DFT results

With HSE06@PBE, we obtain for a two-dimensional crystal of WSTe (remark: doubtful) an ionization potential (IP) of 4.57 eV.
Calculations on a two-dimensional crystal of MoSeTe (bilayer, 0° twist, Te atop Se) with vdW-DF (remark: doubtful) yield an ionization potential (IP) of 5.73 eV.
Calculations on a two-dimensional crystal of SnSb₂Se₂Te₂ (bilayer, 0° twist, Te atop Sn) with HSE06@PBE (remark: doubtful: the step to a band edge, which was taken from another method's bands, may not hold here) yield an ionization potential (IP) of 4.85 eV.
With HSE06 hybrid DFT, we obtain for a two-dimensional crystal of SbBiSeTe₂ (two monolayers stacked with a 180° twist, tellurium above selenium) (remark: doubtful) an ionization potential (IP) of 4.97 eV.
Calculations on a two-dimensional crystal of BiSbTe₃ (2L, parallel orientation, Te eclipsing Te) with PBE+D3(BJ) yield an ionization potential (IP) of 4.91 eV.
With optB86b-vdW, we obtain for a two-dimensional crystal of molybdenum ditelluride (MoTe₂) (2L, parallel orientation, Te eclipsing Te) an ionization potential (IP) of 5.05 eV.
Calculations on a sheet of WSSe (two layers, turned 180°, S over a hollow) with DFT-LDA (remark: doubtful) yield an ionization potential (IP) of 4.63 eV.
Calculations on a sheet of GeSe (two layers, parallel, Ge over Se) with DFT-LDA (remark: doubtful) yield an ionization potential (IP) of 5.97 eV.
Calculations on a two-dimensional crystal of tungsten disulfide (WS₂) (bilayer, 180° twist, S on top of S) with r²SCAN+rVV10 yield an ionization potential (IP) of 5.72 eV.
Calculations on a two-dimensional crystal of tungsten dioxide (WO₂) with DFT (PBE) yield an ionization potential (IP) of 6.51 eV.
With HSE06@PBE, we obtain for a two-dimensional crystal of Ga₂TeSe (bilayer, 0° twist, Te atop Se) (remark: doubtful) an ionization potential (IP) of 5.81 eV.
Calculations on a sheet of InGaSe2 (two layers, turned 180°, Se over Ga) with PBE+D3(BJ) (remark: doubtful) yield an ionization potential (IP) of 5.38 eV.
Calculations on a sheet of AsSbSe2Te with HSE06@PBE (remark: doubtful) yield an ionization potential (IP) of 5.66 eV.
Calculations on a two-dimensional crystal of bismuth sulfide (Bi₂S₃) (two monolayers stacked with a 180° twist, sulfur above bismuth) with HSE06@PBE yield an ionization potential (IP) of 6.52 eV.
Calculations on a two-dimensional crystal of MnBi₂Te₄ (parallel-stacked bilayer with Te directly above non-interfacial Te) with PBE+D3(BJ) yield an ionization potential (IP) of 4.56 eV.
Calculations on a sheet of InSe with DFT (PBEsol) yield an ionization potential (IP) of 5.82 eV.